First-principles data

HISS predicts that an Irᵢ center in 4H-SiC in #186 (total magnetic moment 0 μB for q = +1 and 1 μB for q = 0) (remark: such barriers missed their lab check, and real ones can be far lower) has a Marcus barrier for hole capture in charge state 0 of 0.71 eV.